Simulation summary

transition-state theory on rev-vdW-DF2//r2SCAN+rVV10 gives the reaction BuNH2 → C4H10N* + H* (by N-H scission, opening one of the surface's Si-O bonds; BuNH2 = butylamine) on amorphous SiO2 with 4.1 OH per 100 Å² of surface (1.45 nm² cell, gas at 10 Pa) (remark: this method missed its lab check on sticking probabilities; one patch of a glass that a learned potential made; the product can fall back, so it assumes a further step that takes 1 s; the slab has a lower form; with estimated vibrations) a base-10 logarithm of the per-site net rate in s⁻¹ at 150 °C, assuming no competing reactions of -10.8, a base-10 logarithm of the per-site net rate in s⁻¹ at 250 °C, assuming no competing reactions of -10.9, a base-10 logarithm of the per-site net rate in s⁻¹ at 350 °C, assuming no competing reactions of -11.5 and a base-10 logarithm of the per-site net rate in s⁻¹ at 450 °C, assuming no competing reactions of -11.9.
PBEsol predicts that interstitial Na in anatase TiO2 (I41/amd) (in the lowest form on its migration path) (remark: not checked against measurements) has a relaxation volume ΔV_rel of the +1 charge state, Fermi energy at the valence band edge of 7.3 Å3 and a V_rel (q = +1, EF = CBM) of 6.1 Å3.
ωB97M-V/SMD//B3LYP-D4 predicts that the aqueous cleavage of the Si-Ge bond of SiH2(GeH3)-GeH3 (a cluster model of SiGe) by HF with HCl (3 further explicit waters, etchant at 1 mol/L, its parts already together, direct path with no adduct) (remark: this method missed its lab check) has an electronic energy of the reactant complex relative to the isolated reactants of -24.3 kJ mol⁻¹, an electronic energy of the transition state relative to the separated reactants (Si-F forms, Si-Ge breaks and 3 H transfers) of 59.0 kJ/mol and a relative electronic energy of the product complex (separated reactants set to zero) of -98.1 kJ mol⁻¹.
r2SCAN+rVV10 gives a substrate-free HfO2 film with a thickness of 8 cation layers, cut parallel to the (011) plane of the polar Pca21 crystal (polar axis c, at -3% biaxial strain, with 1 × (OH⁻ added on the positive face and H⁺ added on the negative face) per 35 Å² cell) (remark: not checked against measurements; it may have no barrier to the lower form; sensitive to the arrangement of H; only metastable; the k-mesh can miss a band edge) an electron affinity E_vac − EC (bulk EC, surface with positive bound polarization charge) of 2.24 eV and an electron affinity E_vac − EC (bulk EC, surface with negative bound polarization charge) of 1.57 eV.
ωB97X-D3(BJ) predicts that gaseous Fe(dmbd)(CO)2⁻ (doublet, anion of: dicarbonyl(2,3-dimethylbutadiene)iron) has a zero-point vibrational energy of 4.323 eV.
scalar-relativistic CCSD(T) predicts that an isolated neutral He–Sc atom pair (lowest electronic state found, relative to the separate atoms) (remark: not checked against measurements) has a potential energy of interaction with the atoms 3.25 Å apart of 0.072 eV and a potential energy of interaction with the atoms 3.5 Å apart of 0.041 eV.
a collision-limit estimate on PBE0-D3(BJ) predicts that the gas-phase reaction MoOCl3 → MoCl3 + O (remark: not checked against measurements) has a log10 k∞ (s⁻¹), upper bound, 200 °C of -45.8, a log10 k∞ (s⁻¹), upper bound, 300 °C of -34.9 and a log10 k∞ (s⁻¹), upper bound, 400 °C of -27.2.
r2SCAN+rVV10 gives MgCp2 adsorbed on bare NiSi(010), in the setting Pnma, whose b is the shortest axis (coverage 0.89 per nm², reacted: split into MgC5H5 (on Ni) and C5H5 (on Ni and Si), 5 Mg-C bonds opened) (remark: not checked against measurements; the thin slab distorts; the surface is metastable, as it has a lower form; other products may be lower) an energy change on reactive adsorption of the gas-phase molecule (negative if exothermic) of -2.28 eV.
r2SCAN+rVV10 predicts that a free-standing fluorite (Fm-3m) CeO2(110) slab with 8 cation layers (with 6 H2O taken up on each face per 42 Å² cell) (remark: not checked against measurements) has a layer-averaged bond length for cation layer 1 (layer 1 outermost, both faces averaged) of 2.342 Å, a layer-averaged bond length for cation layer 2 (layer 1 outermost, both faces averaged) of 2.345 Å, a layer-averaged bond length for cation layer 3 (layer 1 outermost, both faces averaged) of 2.351 Å and a layer-averaged bond length for cation layer 4 (layer 1 outermost, both faces averaged) of 2.350 Å.
r²SCAN gives Zn-doped, O-deficient tetragonal Hf0.5Zr0.5O2 (P42/nmc) with Zn on 3.12% of cation sites and compensating vacancies on 1.56% of O sites (stress-free, one quasi-random Zr16Hf15ZnO63 cell) (remark: the same calculation in r2SCAN+rVV10 missed its lab check; functionals disagree widely) an average low-frequency dielectric constant at constant strain of 71.4, a minimum principal static dielectric constant (clamped, constant strain) of 19.2, an intermediate principal component of the static permittivity tensor (clamped) of 74.6 and a highest principal static relative permittivity at constant strain of 120.4.
DD-r2SCAN predicts that Au on Hf's site in HfZrO4 (Pc) (an ordered alloy, in its lowest form at each charge) (remark: not checked against measurements) has a relaxation volume in charge state 0 of 1.2 Å3.
HSE06-D3//r2SCAN+rVV10 gives Hf(NMe2)4 adsorbed on Si0.5Ge0.5(100), with OH on each dimer's Si and H on its Ge, on alternate sides of the row (coverage 0.82 per nm², intact) (remark: not checked against measurements; one random arrangement of the alloy; at best metastable, as a reacted form is lower in r2SCAN+rVV10) an adsorption energy E_ads (negative = exothermic) of -1.26 eV.
transition-state theory on r2SCAN+rVV10 gives one Rh adatom on H-terminated Ru(0001) with H in every fcc hollow (remark: this method missed its lab check on barriers; it has partly or wholly broken a bond of the surface; the prefactor is assumed, and may be tenfold off) a single-path hopping rate in the most favorable direction at 25 °C of 320000 s⁻¹, a single-path hopping rate in the most favorable direction at 100 °C of 1.2e+07 s⁻¹, a single-path hopping rate in the most favorable direction at 250 °C of 7.7e+08 s⁻¹ and a single-path hopping rate in the most favorable direction at 400 °C of 8.3e+09 s⁻¹.
r²SCAN gives a Zn atom (bonded to 4 O; 2.64 Å from the defect) at interstitial H (charge -1; as a hydroxyl; nearest metals Zn at 2.5 Å, In at 2.6 Å, Zn at 2.6 Å, Zn at 2.9 Å and Zn at 3.0 Å) in amorphous 1:1:2 indium-gallium-zinc oxide (remark: not checked against measurements; a learned potential made the glass; it may ionize in a larger cell; metals trap two of the electrons, and in HSE06 such forms are almost never as stable as charge +1; includes a lasting rearrangement of the glass; without the cell's charged background, about 0.2 eV higher per unit of positive charge; with the core hole its sign may differ) a ΔEB(Zn 1s, initial state) with respect to the pristine-film Zn average of 0.14 eV and a change in the atom's initial-state Zn 1s binding energy on introducing the defect of 0.23 eV.
rev-vdW-DF2 gives splitting of chemisorbed AlH(CH3)I into adsorbed Al(CH3)I and a hydrogen adatom on Al-terminated Al3Ti(110) (remark: this method missed its lab check) an energy barrier for the surface reaction from the adsorbed initial state of 0.37 eV and a saddle-point energy with respect to the gaseous reactant of -1.57 eV.
ωB97M-V//r2SCAN+rVV10 gives the reaction [CHO2]* + Mo(CO)6 → [CHO2]Mo(CO)5* + CO at a full inhibitor layer of HCOOH (bound by HCOOH + OH* → CHO2* + H2O; 4.5 per nm²), less one molecule per cell, on amorphous Al2O3 with 7.2 OH per nm² (1.11 nm² cell) (remark: not checked against measurements; an unconfirmed saddle; one patch of a glass that a learned potential made; the slab has a lower form) an ETS − E(separated reactants) of 0.65 eV and an energy barrier with respect to the adsorbed state of 1.39 eV.
HSE06 predicts that a defect pair of a H interstitial defect and a N self-interstitial in wurtzite GaN (charge +1, spin 1/2, about C1 symmetry, nucleus: Ga with 4 N at 1.89 to 1.97 Å, 2.74 Å from the atom with the most spin) has a ⁶⁹Ga quadrupolar coupling constant CQ of 45.7 MHz, an asymmetry parameter η of 0.26, a spin density integrated over the atom's Voronoi cell of 0.022 electrons, a spin-up minus spin-down s occupation in the atom's PAW sphere of 0.005 electrons, a l = 1 component of the spin population in the atom's PAW sphere of 0.021 electrons and a d-orbital spin population in the atom's PAW sphere of 0.007 electrons.
PBE0-D3(BJ) predicts that the gas-phase reaction AlH3(NHMe2) → AlH3 + HNMe2 (remark: this method missed its lab check) has a bond-breaking enthalpy at 298 K of 136.6 kJ mol⁻¹ and a ΔrS(298 K, 1 bar) of 145 J/(mol K).
r²SCAN predicts that an O atom (bonded to 2 Ga and 1 Zn at 1.85 to 2.00 Å) in InGaZnO4 (amorphous, low density, 4.75 g/cm³) (defect-free, quenched sample 6) (remark: such values missed their lab check; a learned potential made the glass) has a ¹⁷O quadrupole coupling C_Q (eQV_zz/h) of 4.80 MHz and an electric field gradient asymmetry parameter of 0.66.
rev-vdW-DF2 predicts that the band of the symmetric C-H stretch of CH3 bonded to C (one mode per cell) at the reacting site after the step Si-H* + Si(nPr)(OMe)3 → Si-Si(nPr)(OMe)2* + MeOH on Si(100)-(2×1)-H phase with all dimers doubly occupied as H–Si–Si–H (1.2 nm² cell) (remark: not checked against measurements; the product may have lower forms) has an integrated IR absorption intensity per cell, polarised along the surface normal of 12 km/mol.
HSE06 on r2SCAN geometries gives an In atom (bonded to 5 O; 3.84 Å from the defect) at an O vacancy holding one H (charge +1; as H on metal; the missing O was bonded to 2 In and 2 Zn; nearest metals Zn at 2.0 Å, In at 2.1 Å, In at 2.4 Å, Zn at 2.6 Å and Zn at 3.1 Å) in amorphous In-Ga-Zn oxide (In:Ga:Zn = 3:1:1) (remark: such values missed their lab check, which had only other elements; a learned potential made the glass) a ¹¹⁵In quadrupole coupling C_Q (eQV_zz/h) of 275 MHz.
ωB97X-D3(BJ) predicts that gaseous MoO2⁺ (doublet, cation of: molybdenum dioxide) has a center-to-ligand Mo-O separation of 1.641 Å and an O–Mo–O angle of 107 deg.
RPBE//rev-vdW-DF2 predicts that on Mo(111), the step BH2OC(CH3)(CHC(CH3)(O))(a) → acac(a) + BH2(a) (acac: acetylacetonate) (remark: not checked against measurements) has a reaction energy E_rxn, non-interacting separate adsorbates of -0.85 eV.
PBEsol gives delta-ZrH2 (r2SCAN structure) (remark: the lattice has imaginary phonons at 295 K in one or more functionals) a ρλ at constant λ of 13.3 ×10⁻¹⁶ Ω m².